Computed values

- rutile germania, Pd hopping between interstitial positions, path: the lowest for long-range travel along one line, charge 0: PBEsol (remark: a rival form or path lies close; not checked against measurements) lowest principal value of the migration dipole tensor, P_saddle − ⟨P_ground⟩ with the ground state averaged over its orientations (positive when it dilates the lattice) -4.8 eV, intermediate principal value of the saddle-point elastic dipole tensor relative to the orientation-averaged ground state (positive = expansive) 1.2 eV, largest principal value of the saddle-point elastic dipole tensor relative to the orientationally averaged ground-state dipole tensor (positive for lattice expansion) 4.9 eV
- iridium dioxide (IrO2) [P42/mnm, #136], Ag diffusing by the vacancy mechanism, Ir-site substitutional–vacancy pair, vacancy also on the Ir site: RPBE on r2SCAN geometries (remark: not checked against measurements; a structure wasn't relaxed in its final electronic state; activation energies built on it missed their lab check) E_m along [001] 4.00 eV, upper bound on the barrier to 3D long-range migration, E_m 4.14 eV, highest saddle-point energy for solute jumps, relative to the most stable solute–vacancy pair 4.00 eV
- alpha-gallium(III) nitride, complex formed by Ga-site In and a Ga vacancy (InGa–VGa), charge -1, spin 1, about Cs symmetry, nucleus: In with 4 N at 2.04 to 2.19 Å, part of the defect, 4.57 Å from the atom with the most spin: PBEsol on HSE06 geometries (remark: the isotropic part lacks core polarization) indium-115 isotropic HFC constant -25.7 MHz, axial hyperfine parameter b for indium-115 (with A∥ = a + 2b) 2.23 MHz
- a regular Si-Si bond with added H and OH near the interface of SiO2 on Si0.5Ge0.5(001) strained to Si, 1.6 Å into the Si0.5Ge0.5 from interface 1: TASK (remark: one site in one model; one charge is only metastable; a lower structure may be missing; its rebonding leaves an atom further out short of a bond; its depth differs with its charge; the same calculation in HSE06 missed its lab check) +2/+1 CTL relative to the Si0.5Ge0.5 VBM -0.72 eV, +1/0 CTL relative to the Si0.5Ge0.5 VBM -0.85 eV
- HfO2:Ti (Pca2₁, Ti on 12.5% of cation sites), epitaxial constraint: polar phase (001), biaxial strain +2%, orientation of lowest energy for this phase, 1 SQS, Hf28Ti4O64: HSE06 on r2SCAN+rVV10 geometries (remark: not checked against measurements) ΔE_HOMO relative to the polar Pca2_1 film, aligned at the anions 0.01 eV, conduction-band offset relative to the polar Pca21 film (anion-aligned) 0.02 eV
- single Ta atom on freestanding monolayer 1H-MoSe2 with one Mo and three adjacent Se atoms removed from the upper face, at its adsorption site for approach from above, sheet supercell of 77 atoms: HSE06+rVV10 on r2SCAN+rVV10 geometries top filled electronic level, measured from the vacuum level on the side where the atom sits -5.61 eV, lowest unoccupied molecular orbital (LUMO) energy with respect to the vacuum on the atom's side of the sheet -4.83 eV
- α-cristobalite SiO2(101) surface with 4.9 single silanol groups per nm², C atom (in C7H9MgO3; bonded to O and 3 C) of the adsorbed product of the step O-Mg(EtCp)* + O3 → O-Mg(EtCpO3)* (earlier: Mg(EtCp)2 binds at O-H and loses EtCp as EtCpH), at a coverage of 0.61/nm²: HSE06 ΔSCF on r2SCAN+rVV10 geometries (remark: not checked against measurements; the product may have lower forms) core-level C 1s binding-energy shift (relative to C bonded to 3 C and Mg in gaseous Mg(EtCp)2) 1.53 eV
- Pd substituting for Ir in amorphous Ir45Ta55, averaged over sites: r²SCAN (remark: a learned potential made the glass) q_Bader(Pd) -0.77 e, V_B(Pd) 16.6 Å3, magnetic moment per Pd atom 0 μB, nearest-neighbor distance of Pd 2.65 angstrom
- gaseous ScMe2(OH), name: hydroxodimethylscandium: binary-encounter-Bethe (BEB) theory on G0W0 levels//ωB97X-D3(BJ) (remark: not checked against measurements) Maxwellian electron-impact ionization rate coefficient at T_e = 2 eV 4.9e-16 m³/s, Maxwellian electron-impact ionization rate coefficient at T_e = 3 eV 3.6e-15 m³/s, Maxwellian electron-impact ionization rate coefficient at T_e = 5 eV 2.1e-14 m³/s, Maxwellian electron-impact ionization rate coefficient at T_e = 10 eV 1e-13 m³/s
- InP [F-43m], Si on P's site at the P core of the perfect 60° dislocation, Burgers vector 1/2⟨110⟩, line along ⟨110⟩, glide plane (111), core structure: glide set, with a 5/7 ring and a single period, one defect per 16.7 Å of line: HSE06 on r2SCAN geometries (remark: the same calculation in r2SCAN missed its lab check in Si; includes the potential of a charged line, which depends on the cell) E_b to the dislocation, attraction positive, E_F − E_VBM = 63% of E_g, q = +1 at the core and -1 in the bulk 1.41 eV
- m-HfO2(-111) chlorinated to 9.2 Cl per nm², reaction Hf(CNCH3)2* + 4 Cl* → Hf vacancy + HfCl4(CNCH3)2(g) at a top Hf atom (originally bonded to 4 O and 3 Cl), 1.31 nm² surface cell: RPBE//r2SCAN+rVV10 (remark: not checked against measurements; a state may be metastable; includes the strain of a crowded layer; may include a rearrangement of the surface) energy required for desorption of the etch product -1.04 eV
- gas-phase dissociation La(SiMe3)Cl2 → La(SiMe3)Cl + Cl: r2SCAN-D4//ωB97X-D3(BJ) (remark: not checked against measurements) bond dissociation energy at 0 K 5.44 eV
- clean Pt(111), surface Pt atom (bonded to 9 Pt, and to Cl of the adsorbate; level with the adsorbate-free surface's top heavy atom; one of 3 alike) beside reacted HCl (split into Cl (on Pt) and H (on Pt)), at a coverage of 0.94/nm²: r2SCAN on r2SCAN+rVV10 geometries (remark: other products may be lower) net Bader charge of the platinum atom in the ground state 0.05 e, Bader atomic charge q(Pt) in the core-hole final state, hole charge counted 0.09 e
- amorphous Ga-Zn-O with Ga:Zn = 1:1, O atom (bonded to 2 Ga and 1 Zn; 3.84 Å from the defect) at an O vacancy (charge 0; the missing O was bonded to 2 Ga and 1 Zn; nearest metals Ga at 1.2 Å, Ga at 1.6 Å, Zn at 2.1 Å, Zn at 2.8 Å and Ga at 3.2 Å): HSE06 on r2SCAN geometries (remark: such values missed their lab check; a learned potential made the glass) NQCC C_Q for ¹⁷O 5.91 MHz
- amorphous In-Zn-O with In:Zn = 1:2, Zn atom (bonded to 5 O; 3.80 Å from the defect) at an O vacancy (charge +2; the missing O was bonded to 2 In and 2 Zn; nearest metals In at 2.2 Å, Zn at 2.2 Å, In at 2.3 Å, Zn at 2.8 Å and Zn at 3.4 Å): HSE06 on r2SCAN geometries (remark: such values missed their lab check; a learned potential made the glass) C_Q(⁶⁷Zn) 25.9 MHz
- reaction of Al(CH3)2Cl with HBr to form Al(CH3)BrCl and CH4 in the gas phase: PBE0-D3(BJ)//ωB97X-D3(BJ) (remark: the same calculation in ωB97M-V missed its lab check on activation energies) ΔH‡(298 K) relative to separated reactants on the singlet surface -8.0 kJ mol⁻¹